Calculated properties

* the aqueous cleavage of the Ge-Ge bond of GeH2(OH)-GeH3 (a cluster model of germanium) by F⁻ with NH4⁺, 3 further explicit waters, etchant at 1 mol/L, its parts already together, associative path: r2SCAN-D4/SMD//B3LYP-D4 (remark: this method missed its lab check; ωB97M-V's barriers for Ge and SiGe are far above those from measured etch rates) Gibbs free energy of activation ΔG‡ at 25 °C for the greatest climb from the reactants or any previously reached minimum 117.6 kJ/mol, log10 of the Eyring rate constant per bond (s⁻¹) at 25 °C and 1 M preassociated etchant -7.8
* amorphous In-Ga-Zn-O (In:Ga:Zn = 1:2:1), O atom (bonded to 2 Ga and 1 Zn; 2.69 Å from the defect) at an O vacancy (charge +2; the missing O was bonded to 1 In and 2 Ga; nearest metals Ga at 2.0 Å, In at 2.4 Å, Ga at 3.0 Å, Ga at 3.1 Å and Ga at 3.2 Å): DFT (r2SCAN) (remark: such values missed their lab check; a learned potential made the glass) oxygen-17 quadrupolar coupling C_Q -5.00 MHz, EFG asymmetry parameter η 0.69
* diamond-cubic Ge, Mo substitutional (MoGe), at the measured lattice, charge 0, spin 1, about Td symmetry, nucleus: Mo with 4 Ge at 2.48 to 2.49 Å, part of the defect and with the most spin: DD-PBE0 on HSE06 geometries (remark: transition-metal guests' couplings missed their lab check; the orbital term is left out, and may be large) ⁹⁵Mo Fermi contact coupling 28.3 MHz, molybdenum-95 axial hyperfine coupling b (A∥ = a + 2b) 0.00 MHz
* dissociation of adsorbed HCOOH into adsorbed HCOO and H on C$_{6}$H$_{6}$-precovered Mo(321) (1.2 C$_{6}$H$_{6}$ per nm²), slab area 1.67 × 10⁻¹⁴ cm² per cell: harmonic transition-state theory on RPBE//rev-vdW-DF2 log10 k$_{f}$(200 °C) in s⁻¹ 4.4, log10 k$_{f}$(300 °C) in s⁻¹ 5.8, log10 k$_{f}$(400 °C) in s⁻¹ 6.8, lg(k$_{rev}$/s⁻¹) at 300 °C, site-normalised, unit coverages -7.3
* RuO$_{4}$ on clean hexagonal La$_{2}$O$_{3}$(0001), molecular adsorption, coverage 0.83 nm⁻²: r2SCAN+rVV10 distortion energy of the surface on adsorption 0.19 eV, adsorbate deformation energy 0.96 eV, interaction energy of the deformed adsorbate and surface -2.44 eV, adsorption energy contribution from nonlocal vdW correlation -0.35 eV, adsorption ΔZPE 0.01 eV, ω$_{max}$ of the adsorbate (harmonic) 922 cm^-1
* WO3 in P21/c, vanadium (V, which isn't a vacancy) on W's site: hybrid DFT (HSE06) (remark: this charge state isn't settled) nearest-neighbour distance d$_{NN}$ of V (neighbour: O), charge +3 1.62 angstrom, off-centre displacement of the V atom at charge +3 0.72 angstrom, nearest-neighbour distance d$_{NN}$ of V (neighbour: O), charge +2 1.63 angstrom, off-centre displacement of the V atom at charge +2 0.56 angstrom, nearest-neighbour distance d$_{NN}$ of V (neighbour: O), charge -1 1.62 angstrom, off-centre displacement of the V atom at charge -1 0.23 angstrom
* non-crystalline In-Ga oxide of metal composition In:Ga = 1:5, Ga atom (bonded to 4 O; to 5 O without the defect; 2.79 Å from the defect) at an O vacancy with one H 2.9 Å away (charge -1; as H on metal; the missing O was bonded to 4 Ga; the metals nearest to the vacant site are Ga at 1.4 Å, Ga at 1.5 Å, Ga at 2.4 Å, Ga at 3.5 Å and Ga at 3.8 Å): DFT (r2SCAN) (remark: such values missed their lab check; a learned potential made the glass; metals trap two of the electrons, and in HSE06 such forms are almost never as stable as charge +1) C_Q (e²qQ/h) of ⁷¹Ga 15.3 MHz, EFG asymmetry parameter η 0.46
* WF$_{6}$/β-Si$_{3}$N$_{4}$(10$\bar{1}$0) adsorption system with site densities of 4.5 per nm² for NH$_{2}$ and 4.5 per nm² for NH, molecular adsorption, coverage 0.76 nm⁻²: r2SCAN+rVV10 (remark: a bond of the surface opens) shortest bond length between an W atom of the adsorbate and an N atom of the surface 1.99 angstrom, shortest H-bond distance r(H···F), surface N-H donor 1.74 angstrom, largest W-F bond length change upon adsorption 0.145 angstrom
* Al-doped cubic ZnS (F-43m) with 1.56% of the Zn sites substituted (4.0×10²⁰ cm⁻³), neutral dopants in a periodic supercell, undoped r2SCAN lattice parameters, without SOC: LAK on r2SCAN geometries (remark: not checked against measurements) ratio of free-electron concentration to dopant concentration 1
* dangling bond on an O bonded to a single Ge, near the interface of GeO$_{2}$ on Ge(110), distance from interface 1 into the amorphous GeO$_{2}$: 1.6 Å: hybrid DFT (HSE06) (remark: one site in one model; one charge is only metastable; the defect moves or rebonds away from this site; a nearby site is lower; a lower state of another sort isn't counted; its rebonding leaves an atom further out short of a bond; this method missed its lab check) thermodynamic transition level ε(+1/0) relative to the Ge valence band maximum -0.65 eV, E$_{CBM}$(Ge) − ε(+1/0) 1.32 eV, E(+1/0) − E$_{V}$, with E$_{V}$ of amorphous GeO$_{2}$ 2.57 eV, separation between the amorphous GeO$_{2}$ conduction-band edge and the +1/0 trap level, E$_{C}$ − E$_{t}$ 2.62 eV
* the reaction N2O* → N2* + O* on Rh(111) precovered with 9.9 CO per nm², 1.01 nm² cell: harmonic transition-state theory on optB88-vdW//rev-vdW-DF2 (remark: the same calculation in rev-vdW-DF2 missed its lab check on clean surfaces' barriers; the saddle is mainly another motion than the bond's breaking) log10 k$_{f}$(200 °C) in s⁻¹ 3.4, log10 k$_{f}$(300 °C) in s⁻¹ 4.9, log10 k$_{f}$(400 °C) in s⁻¹ 5.9, lg(k$_{rev}$/s⁻¹) at 300 °C, site-normalised, unit coverages -11.3, log10(reaction probability per collision from the gas) at 300 °C, site blocking by the layer ignored -5.9
* gaseous Zn(NEtMe), name: (ethylmethylamido)zinc: G0W0@ωB97X-D3(BJ)//ωB97X-D3(BJ) (remark: not checked against measurements) negative of the energy of occupied level 13 relative to vacuum, counted from the highest, degenerate levels grouped 16.8 eV, negative of the energy of occupied level 14 relative to vacuum, counted from the highest, degenerate levels grouped 16.9 eV, negative of the energy of occupied level 15 relative to vacuum, counted from the highest, degenerate levels grouped 19.3 eV, negative of the energy of occupied level 16 relative to vacuum, counted from the highest, degenerate levels grouped 21.2 eV, negative of the energy of occupied level 17 relative to vacuum, counted from the highest, degenerate levels grouped 23.9 eV, negative of the energy of occupied level 18 relative to vacuum, counted from the highest, degenerate levels grouped 26.9 eV
* P at a Cu site of the metastable coincidence interface joining the Al-terminated (001) face of θ-CuAl$_{2}$ to the Ta-terminated (0001) face of WC-type TaN, Cu-site substitutional solute 2.9 Å off the interface plane, 1 solute per 1.08 nm², 3:15 surface-cell ratio, 15° in-plane rotation, TaN under 0.1% and -3.7% strain: DFT (r2SCAN) (remark: not checked against measurements; an idealized interface, with no sites tried inside the TaN; the clean interface may be only metastable) segregation energy E$_{seg}$ (zero: solute substituting in bulk CuAl$_{2}$, negative: bound) -0.50 eV
* surface-fluorinated wurtzite ZnO(10$\bar{1}$0), θ(F) = 11.9 nm⁻², ligand transfer F* + B(NMe2)3 → NMe2* + BF(NMe2)2, which hands NMe2 to a top Zn atom (originally bonded to 4 F and 1 O), periodic surface cell, 1.34 nm² in area: HSE06-D3(BJ)//r2SCAN+rVV10 (remark: r2SCAN+rVV10 missed its lab check on barriers; other bonds change too; the path was followed in a higher electronic state; the product has a lower form; the surface is metastable, as it has a lower form) max_(i<j) (E$_{j}$ − E$_{i}$) along the reaction path, including desorption 1.12 eV
* ordered In$_{0.5}$Al$_{0.5}$P in No. 115, W interstitial (W$_{\mathrm{i}}$): G₀W₀@r2SCAN + r2SCAN relaxation energies (remark: a lower state may be missing; spin-orbit coupling matters here, and is left out; less sure for a partly filled d or f shell; not converged with the cell's size; not checked against measurements) (0/+1) level relative to the valence band maximum 1.35 eV
* Sb$_{2}$Te$_{3}$, Sb knock-on, Bi2Te3-type, 6 Te nearest neighbours, 140 atoms, 0 K, lattice fixed at r2SCAN+rVV10, PKA launched about 3° off [000$\bar{1}$], 49° away from a bonded neighbour, passing 2.3 Å from the Sb atom lying 4.0 Å ahead: r2SCAN molecular dynamics maximum PKA displacement at a recoil energy of 4.8 eV 1.87 angstrom, maximum PKA displacement at a recoil energy of 5.26 eV 2.04 angstrom, maximum PKA displacement at a recoil energy of 5.76 eV 2.82 angstrom, maximum PKA displacement at a recoil energy of 6.91 eV 3.34 angstrom